Simulation summary

We ran TASK on interstitial O near the interface of amorphous SiO2 on amorphous InGaZnO4 (model 2) (host a-SiO2, depth from interface 2: 1.9 Å, bonded neighbors: 1 O at q = +1, 1 In and 1 Si at q = -2) (remark: one site in one model; includes a wider rearrangement of the stack; the defect moves or rebonds away from this site; not converged with the cell's size; the same calculation in HSE06 missed its lab check) and found that its 0/-2 CTL referenced to the VBM of amorphous InGaZnO4 is 0.46 eV.